At the ωB97M-V without VV10//ωB97X-D3(BJ) level, gaseous As(SiMe3)Cl2 (name: dichloro(trimethylsilyl)arsine) shows a dipole moment of 3.34 D.
According to optB88-vdW//rev-vdW-DF2, a cyclo[CH(SiI)CHCHCHCH] adsorbate on CsCl-type RuSi(110), Ru/Si-terminated (remark: the same calculation in rev-vdW-DF2 missed its lab check) has a formation energy (against HI(g), SiH4(g), CH4(g) and H2(g)) of 3.23 eV.
At the r2SCAN-D4//ωB97X-D3(BJ) level, the gas-phase bond fission of CHCl yielding CCl + H (remark: not checked against measurements; a ground state's spin is unsure) shows a bond dissociation energy at 0 K of 3.35 eV.
At the r2SCAN ΔSCF on r2SCAN+rVV10 geometries level, a Zn atom (in C2H5Zn; bonded to C, and to 2 O of the surface) of the adsorbed product of the step O-H* + ZnEt2 → O-ZnEt* + C2H6 on (0001) face of wurtzite-structure ZnO after hydroxylation, carrying 5.6 OH bridges per nm² (at a coverage of 0.92/nm²) (remark: not checked against measurements; the slab has an unscreened polarization field; the product may have lower forms) shows a core-level Zn 2p3/2 binding-energy shift (relative to Zn bonded to 2 C in gaseous ZnEt2) of -3.62 eV, an initial-state part of the Zn 2p3/2 shift (relative to Zn bonded to 2 C in gaseous ZnEt2) of -2.39 eV and a final-state (screening) part of the Zn 2p3/2 shift (relative to Zn bonded to 2 C in gaseous ZnEt2) of -1.23 eV.
At the rev-vdW-DF2 level, Rh(111) with adsorbed BBB (remark: this method missed its lab check) shows a formation energy (against BH3(g) and H2(g)) of -3.88 eV.
According to ωB97M-V//ωB97X-D3(BJ), dissociative electron attachment to gas-phase TiCl$_{3}$(NCO) yielding TiCl$_{2}$(NCO)⁻ + Cl (remark: not checked against measurements; far from the other functionals) has a thermochemical threshold energy at 0 K of 1.48 eV.
According to r2SCAN+rVV10, the reaction O-H* + HfCl4 → O-HfCl3* + HCl (first ligand exchange) on hydroxylated ZrO$_{2}$ (monoclinic) ($\bar{1}$11), 4.5 bridging OH/nm^2 (surface supercell of 1.33 nm²) has a zero-point correction to the transition-state energy (relative to the separated reactants) of 0.00 eV and a zero-point correction to the reaction energy (from the separated reactants to the separated products) of -0.10 eV.
According to LAK on r2SCAN geometries, a Zn atom (bonded to 4 O; to 5 O without the defect; 2.59 Å from the defect) at an O vacancy (charge 0; the missing O was bonded to 1 In, 1 Ga and 2 Zn; nearest metals In at 1.4 Å, Zn at 1.8 Å, Zn at 2.6 Å, Ga at 3.0 Å and Ga at 3.6 Å) in amorphous multicomponent oxide with In, Ga and Zn cations in a mole ratio of 3:1:2 (remark: such values missed their lab check; a learned potential made the glass) has a quadrupole coupling C_Q of ⁶⁷Zn of -12.4 MHz.
According to RPBE//r2SCAN+rVV10, the reaction AlH2* + F* + SiH4(g) → AlH3* + SiH3F(g) at a top Al atom (originally bonded to 5 F) on amorphous-phase AlF$_{3}$ (cell area 1.39 nm²) (remark: not checked against measurements; a state may be metastable; one site of one small amorphous model) has a reaction energy of the ligand's uptake of 0.90 eV.
At the hybrid DFT (HSE06) level, the point defect $\mathrm{Ir_{i}}$ in α-Al$_{2}$O$_{3}$ (R$\bar{3}$c) (spin magnetic moments of 1 and 0 μB in charge states +2 and +1, respectively) (remark: such values missed their lab check) shows an emission width at 0 K (electron capture at charge +2) of 0.62 eV and an emission width at 0 K (hole capture at charge +1) of 0.66 eV.
According to DFT (r2SCAN), wurtzite-type Al$_{0.67}$Sc$_{0.33}$N with lanthanum substituted on 16.7% of the cation sites ((0001) film, +1% biaxial strain, Al$_{24}$Sc$_{16}$La$_{8}$N$_{48}$ SQS cell, homogeneous polarization switching via the h-BN-like structure) (remark: the same calculation in r2SCAN+rVV10 missed its lab check; real films switch at far lower fields) has an intrinsic coercive field from the path's steepest slope (forward) of 21.5 MV/cm and an intrinsic coercive field from the path's steepest slope (backward) of 22.2 MV/cm.
At the PBE0-D3(BJ)//ωB97X-D3(BJ) level, the gas-phase dissociative electron attachment e⁻ + Ru(C4H6)(CO) → Ru(CO)⁻ + 1,3-C4H6 (ligand: butadiene) (remark: not checked against measurements) shows a thermochemical threshold energy at 0 K of 1.55 eV.
At the r2SCAN+rVV10//rev-vdW-DF2 level, hydrogen transfer to the surface (SiH$_{4}$* → SiH$_{3}$* + H*) on Si-terminated C54-TiSi$_{2}$(111) with an initial Ti adatom density of 17.6 nm⁻² (A = 1.36 nm²) (remark: the same calculation in rev-vdW-DF2 missed its lab check on clean surfaces' barriers; the program warned about an electronic state; the saddle is mainly another motion than the bond's breaking; the clean surface's value is doubtful; it binds differently on the clean surface) shows an energy of the transition state less that on the clean surface, both relative to the gas of -0.10 eV.
At the r2SCAN-D4//ωB97X-D3(BJ) level, the gas-phase dissociative ionization e⁻ + Si(O)HBr → Si(O)H + Br⁺ + 2 e⁻ (remark: not checked against measurements) shows a thermochemical threshold energy at 0 K of 15.54 eV.
At the r2SCAN+rVV10 level, wurtzite AlN co-doped with Sr (8.33% of cation sites) and Hf (8.33% of cation sites) (zero stress, single Al$_{40}$Sr$_{4}$Hf$_{4}$N$_{48}$ SQS, monodomain state) (remark: not checked against measurements) shows an elastic constant C11 of 317 GPa, an elastic constant C12 of 135 GPa, an elastic constant C13 of 113 GPa, an elastic constant C33 of 296 GPa and an elastic constant C44 of 95 GPa.
At the HSE06 ΔSCF on r2SCAN+rVV10 geometries level, a C atom (in a molecule with no bond to the surface; bonded to H, 2 C and Ru; one of 8 alike) of intact adsorbed Ru(EtCp)2 on am-InGaZnO$_{4}$ with a surface OH concentration of 6.9 per nm² (at a coverage of 0.86/nm²) (remark: not checked against measurements; one small patch, and a learned potential made the glass; the surface is metastable, as it has a lower form) shows a core-level C 1s binding-energy shift (relative to C bonded to H, 2 C and Ru in gaseous Ru(EtCp)2, 1.43, 1.43 and 2.18 Å from its heavy neighbours) of -0.47 eV.
At the CCSD(T)//ωB97X-D3(BJ) level, the SiH$_{3}$ + rearranged SiH$_{3}$O⁺ + 2e⁻ channel in the electron ionization of gas-phase (SiH$_{3}$)$_{2}$O (remark: not checked against measurements) shows a thermochemical threshold energy at 0 K of 11.68 eV.
At the DLPNO-CCSD(T)/CBS//B3LYP-D4 plus ωB97M-V/SMD solvation level, neutral Si–N hydrolysis of SiH(OH)$_{2}$-NHSiH$_{3}$ (Si3N4 cluster model) in water (neat H₂O, 3 added explicit H₂O, associative route other than the lowest-lying one located) (remark: this method missed its lab check; ωB97M-V's Si-N barriers are far below those from measured etch rates) shows a Gibbs energy barrier at 25 °C (largest rise from the reactants or any minimum reached first) of 96.7 kJ/mol.
According to DFT (r2SCAN), an O vacancy holding one H (charge 0; as H on metal; the missing O was bonded to 3 Ga; nearest metals Ga at 1.7 Å, Ga at 1.9 Å, Ga at 2.2 Å, In at 3.1 Å and Ga at 3.4 Å) in amorphous indium gallium oxide with an atomic In:Ga ratio of 1:5 (remark: not checked against measurements; a learned potential made the glass; this form is never the stable one in HSE06) has a standard deviation of the whole ESR pattern from In, Ga and H hyperfine splittings of 663.5 mT, a standard deviation of the whole ESR pattern from In, Ga and H hyperfine splittings (without the nucleus that adds most) of 11.7 mT and a participation ratio of the spin (as a share of a cell of about 180 atoms) of 0.029.
At the B2GP-PLYP-D3(BJ)//ωB97X-D3(BJ) level, gaseous NbF2Cl2 (name: dichlorodifluoroniobium) (remark: not checked against measurements; a ground state's spin is unsure) shows an adiabatic electron affinity of 1.89 eV and an anion vertical detachment energy of 2.49 eV.
According to ωB97M-V//ωB97X-D3(BJ), gaseous aniline has a vertical ionization energy of 7.92 eV and an adiabatic ionization energy of 7.58 eV.
According to HISS, complex of one oxygen vacancy and 2 hydrogen atoms near the a-HfO$_{2}$/a-InGaZn$_{4}$O$_{7}$ interface (depth in a-InGaZn$_{4}$O$_{7}$ = 0.9 Å, relative to interface 2) (remark: one site in one model; a metastable level in HSE06; the glass itself may hold the carrier; a nearby site is lower; a lower state of another sort isn't counted; the same calculation in HSE06 missed its lab check) has a transition level above valence band of amorphous InGaZn4O7 (+1/0) of 2.89 eV.
At the RPBE on rescaled r2SCAN geometries level, a free-standing (100) slab, 0.41 nm thick, of Ag (Fm$\bar{3}$m) ([001] transport, 2 ML slab, 300 K) (remark: not checked against measurements) shows a ballistic conductance per width of 5.20 G₀/nm, a ballistic conductance per cross-sectional area of 0.957 ×10¹⁵ S/m², a ratio to the bulk's ballistic conductance per area of 1.16 and a ratio to the bulk's conductivity (at the same constant relaxation time) of 1.08.
At the r2SCAN-D4/SMD//B3LYP-D4 level, the H$_{2}$SO$_{4}$-promoted aqueous-phase hydrolysis of the Si-O linkage in the SiF$_{3}$-OSiH$_{3}$ cluster representing SiO$_{2}$ (3 more waters included explicitly, 1 mol dm⁻³ etchant with its components already associated, proceeds associatively) (remark: this method missed its lab check) shows a Gibbs energy of the product complex relative to the separated reactants (25 °C) of 31.6 kJ/mol.